Simulation summary

[DFT (r2SCAN)] Li3Fe2IrAs3 in Pmmn, orthorhombic: ΔEf = -0.5 eV/atom
[r²SCAN+rVV10] YScHfSe5 in C2, monoclinic: ΔEf = -1.9 eV/atom
[DFT (r2SCAN)] SrAg5Bi3 in P21/m, monoclinic, non-spin-polarized: ΔEf = -0.2 eV/atom
[DFT (r2SCAN)] Ca9Sn3O in P4/mmm, tetragonal: ΔEf = -1.0 eV/atom
[r²SCAN+D4] Ge2Sb4Se3 in R-3m, rhombohedral: ΔEf = -0.1 eV/atom
[hybrid DFT (HSE06)] Al6WO12 in R32, rhombohedral: ΔEf = -2.9 eV/atom
[r²SCAN+U] Ru2VO6 in P21/c: ΔEf = -1.7 eV/atom
[DFT (r2SCAN)] ScAl2N3 in Imm2, orthorhombic: ΔEf = -1.8 eV/atom